Calculated properties

## NF3 [P63]
BSE on r2SCAN results
F K-edge linear dichroism: 2.86 Mb
BSE depth of the lowest-energy F K-edge XAS peak below the CBM: 8.5 eV

## NO2F [No. 43]
BSE on r2SCAN results
F K-edge linear dichroism: 11.40 Mb
BSE depth of the lowest-energy F K-edge XAS peak below the CBM: 6.5 eV